First-principles data

DFT (r2SCAN) predicts that iridium on the silicon site (Ir_Si) in 2H-silicon carbide (dopant: Ir, 2.78%) (remark: doubtful) has a total spin magnetic moment of the cell of 1 μB and a maximum local spin moment of 0.285 μB. DFT (r2SCAN) gives a neutral Se-on-Ag antisite in CsAgAu2Se2 (C2/m) (36-atom cell) a total spin magnetic moment of the cell of 0.915 μB and a maximum local spin moment of 0.268 μB. rVV10 predicts that a neutral thallium vacancy (V_Tl) (site 2 of 2) in Tl2O (thallium(I) oxide) (#166) (supercell of 24 atoms) (remark: doubtful: the moment doesn't fit the electron count, so bands are partly filled on this k-mesh) has a total spin magnetic moment of the cell of 0.852 μB and a maximum local spin moment of 0.146 μB. DFT (r2SCAN) predicts that a neutral nitrogen vacancy (V_N) (site 4 of 6) in ScAl2N3 (#156) (supercell of 48 atoms) (remark: doubtful: the moment doesn't fit the electron count, so bands are partly filled on this k-mesh) has a total spin magnetic moment of the cell of 0.628 μB and a maximum local spin moment of 0.127 μB. DFT (r2SCAN) predicts that F substituting for O (next to 2 Mn and 1 W) in Mn2HfWO8 (Cmmm) (1 in 16) (remark: not the ground state) has a total spin magnetic moment of the cell of 17 μB and a maximum local spin moment of 4.181 μB. rVV10 predicts that selenium on the phosphorus site (Se_P) (next to 1 Al and 3 Ga) in Ga4AlP2Sb3 (#8) (site fraction 1/6) (remark: doubtful) has a total spin magnetic moment of the cell of 0.376 μB and a maximum local spin moment of 0.035 μB. DFT-PBEsol gives a neutral titanium self-interstitial (Ti_i) in HfTiO4 (hafnium titanate) (#30) (supercell of 24 atoms) (remark: doubtful) a total spin magnetic moment of the cell of 0.409 μB and a maximum local spin moment of 0.203 μB. AM05 gives a neutral boron vacancy (V_B) in alpha-CaB2H8 (#70) (supercell of 44 atoms) a total spin magnetic moment of the cell of 1 μB and a maximum local spin moment of 0.124 μB.